DFT results

| compound | system | theory | remark | ¹¹⁵In NQCC (C_Q) [MHz] |
|---|---|---|---|---|
| amorphous phase of InGaZnO4 (3 K/ps quench) | In atom (bonded to 6 O; 3.11 Å from the defect) at an O vacancy holding two H (charge 0; as two H on metals; the missing O was bonded to 2 In and 1 Ga; nearest metals Ga at 1.9 Å, In at 2.0 Å, In at 2.5 Å, Zn at 3.1 Å and Ga at 3.4 Å) | LAK on r²SCAN geometries | such values missed their lab check, which had only other elements; a learned potential made the glass | 212 |